{"formula": "SrPdAuAg", "sg": "I-4m2", "xc": "HSE06", "remark": "doubtful: it includes the strain energy of another functional's geometry", "formation energy from the elements [eV/atom]": -0.38}
{"formula": "VNbW2C2", "sg": "Pm", "xc": "r²SCAN+rVV10", "formation energy from the elements [eV/atom]": -0.34}
{"formula": "Pb4Ir2Pt2C3N", "sg": "Fmmm", "xc": "SG4", "formation energy from the elements [eV/atom]": 0.75}
{"formula": "ordered TaSi0.5Ge0.5", "sg": "P2/m", "xc": "optB88-vdW", "remark": "doubtful: it includes the strain energy of another functional's geometry", "formation energy from the elements [eV/atom]": -0.07}
{"formula": "V2CuCS2", "sg": "P3m1", "xc": "PBEsol", "formation energy from the elements [eV/atom]": -0.68}
{"formula": "Cs2ThAu2Se4", "sg": "C2/m", "xc": "PET-MAD-S 1.6 (machine-learned potential)", "formation energy from the elements [eV/atom]": -1.26}
{"formula": "Rb2BiOF5", "sg": "I4mm", "xc": "SevenNet-0 (machine-learned potential)", "formation energy from the elements [eV/atom]": -2.13}
{"formula": "MgScNi", "sg": "Cmcm", "xc": "LDA", "remark": "doubtful: it includes the strain energy of another functional's geometry", "formation energy from the elements [eV/atom]": -0.26}
{"formula": "Zn3Al", "sg": "C2/m", "xc": "HSE06", "formation energy from the elements [eV/atom]": 0.04}
{"formula": "YPd2Zn", "sg": "Fm-3m", "xc": "r²SCAN-L", "formation energy from the elements [eV/atom]": -0.70}
{"formula": "Sc6Co3In2Ga", "sg": "Cmmm", "xc": "PBEsol", "formation energy from the elements [eV/atom]": -0.46}
{"formula": "Pb4CaTe5", "sg": "I4/mmm", "xc": "PBEsol", "formation energy from the elements [eV/atom]": -0.63}
{"formula": "NaTlAg2Te2", "sg": "P-3m1", "xc": "PET-OMAD-S (machine-learned potential)", "formation energy from the elements [eV/atom]": -0.30}
{"formula": "Y3ZnNiCuAl3", "sg": "P-6", "xc": "PET-OMat-S (machine-learned potential)", "formation energy from the elements [eV/atom]": -0.53}
{"formula": "Sc2RhZn", "sg": "P4/mmm", "xc": "PET-MAD-S 1.6 (machine-learned potential)", "formation energy from the elements [eV/atom]": -0.76}
{"formula": "Ti3Ta2NbMo3Al3", "sg": "Cmm2", "xc": "PET-OMAD-S (machine-learned potential)", "formation energy from the elements [eV/atom]": -0.28}
{"formula": "Ba2AuO2F", "sg": "R-3m", "xc": "HSE06", "formation energy from the elements [eV/atom]": -2.38}
{"formula": "SnPbGe2Si8", "sg": "P1", "xc": "LAK", "remark": "doubtful: it includes the strain energy of another functional's geometry", "formation energy from the elements [eV/atom]": 0.15}
{"formula": "NbWGe2Si2", "sg": "C2/m", "xc": "r²SCAN+D3(BJ)+SOC", "formation energy from the elements [eV/atom]": -0.23}
{"formula": "BaCuIn3", "sg": "Pm-3m", "xc": "AM05", "formation energy from the elements [eV/atom]": -0.15}
{"formula": "Mg4Cl3FAt4", "sg": "I-42m", "xc": "LDA", "formation energy from the elements [eV/atom]": -1.45}
{"formula": "PtCuAl6", "sg": "P4/mmm", "xc": "HSE06", "remark": "doubtful: it includes the strain energy of another functional's geometry", "formation energy from the elements [eV/atom]": -0.29}
{"formula": "Pt6Al2B", "sg": "Fm-3m", "xc": "rev-vdW-DF2", "remark": "doubtful: it includes the strain energy of another functional's geometry", "formation energy from the elements [eV/atom]": -0.54}
{"formula": "Au3Pd2In", "sg": "P-6m2", "xc": "PBEsol", "formation energy from the elements [eV/atom]": -0.13}